Simulation summary

amorphous InGaZnO4 of low density (5.53 g/cm³) by G₀W₀@r2SCAN (remark: a learned potential made the glass; larger cells give narrower gaps) → theoretical bandgap with tail states included 3.06 eV
amorphous tin zinc oxide with Sn:Zn = 2:1 by DD-PBE0 (remark: a learned potential made the glass; not checked against measurements; larger cells give narrower gaps) → theoretical bandgap with tail states included 3.02 eV
Al-Sn-Zn-O in the amorphous phase, cation composition Al:Sn:Zn = 1:2:4 by HSE06 (remark: a learned potential made the glass; not checked against measurements; this method's gaps are too narrow, to judge by measurements on In-Ga-Zn oxides; larger cells give narrower gaps) → theoretical bandgap with tail states included 2.68 eV
In-Ga-Zn-O in the amorphous phase, cation composition In:Ga:Zn = 1:4:1 by HSE06 (remark: a learned potential made the glass; this method's gaps are too narrow, to judge by measurements; larger cells give narrower gaps) → theoretical bandgap with tail states included 2.97 eV
In-Al-Zn-O in the amorphous phase, cation composition In:Al:Zn = 1:1:1 by DD-PBE0 (remark: a learned potential made the glass; not checked against measurements; larger cells give narrower gaps) → theoretical bandgap with tail states included 4.04 eV
In-Ga-Zn-O in the amorphous phase, cation composition In:Ga:Zn = 10:1:1 by G₀W₀@r2SCAN (remark: a learned potential made the glass; larger cells give narrower gaps) → theoretical bandgap with tail states included 2.29 eV
a-HfSiO4 by HSE06 on r2SCAN+rVV10 cells (remark: a learned potential made the glass) → theoretical bandgap including band-tail states 5.96 eV
a-GeSe2 by r2SCAN on r2SCAN+rVV10 cells (remark: a learned potential made the glass) → theoretical bandgap including band-tail states 1.24 eV
amorphous indium silicon oxide with In:Si = 5:1 by DD-PBE0 (remark: a learned potential made the glass; not checked against measurements; larger cells give narrower gaps) → theoretical bandgap with tail states included 3.31 eV
a-GeSe by DD-PBE0 on r2SCAN+rVV10 cells (remark: a learned potential made the glass) → theoretical bandgap including band-tail states 1.30 eV
amorphous In-Sn oxide (In:Sn = 1:1) by HSE06 (remark: a learned potential made the glass; not checked against measurements; this method's gaps are too narrow, to judge by measurements on In-Ga-Zn oxides; larger cells give narrower gaps) → theoretical bandgap with tail states included 2.04 eV
amorphous indium niobium oxide with In:Nb = 5:1 by HISS (remark: a learned potential made the glass; not checked against measurements; larger cells give narrower gaps) → theoretical bandgap with tail states included 3.61 eV
amorphous indium tungsten oxide with In:W = 14:1 by HISS (remark: a learned potential made the glass; not checked against measurements; larger cells give narrower gaps) → theoretical bandgap with tail states included 3.14 eV
amorphous indium tungsten oxide with In:W = 5:1 by HSE06 (remark: a learned potential made the glass; not checked against measurements; this method's gaps are too narrow, to judge by measurements on In-Ga-Zn oxides; larger cells give narrower gaps) → theoretical bandgap with tail states included 2.80 eV
a-MgAl2O4 by DD-PBE0 on r2SCAN+rVV10 cells (remark: a learned potential made the glass) → theoretical bandgap including band-tail states 7.17 eV
amorphous indium zinc oxide with In:Zn = 1:3 by DD-PBE0 (remark: a learned potential made the glass; larger cells give narrower gaps) → theoretical bandgap with tail states included 2.76 eV